Simulation summary

According to HSE06-D3(BJ)//r²SCAN+rVV10, the reaction O-H* + InMe3 → O-InMe2* + CH4 (InMe3 = trimethylindium) on amorphous SiO2 film surface with an areal OH density of 4.1/nm² (1.45 nm² cell) (remark: r2SCAN+rVV10 missed its lab check on barriers; one patch of a glass that a learned potential made; the slab has a lower form) has a barrier height measured from the adsorbed state of 0.23 eV and an ETS relative to the separated reactants of -0.57 eV.

According to rev-vdW-DF2//r²SCAN+rVV10, the etch step (*Si)GeHF2 → *SiH + GeF2(g) (GeF2 leaving) on Si(111), with one H on each top Si atom (1.15 nm² cell) (remark: r2SCAN+rVV10 missed its lab check on barriers) has a barrier height of 1.70 eV and a backward barrier from the adsorbed product state of 1.54 eV.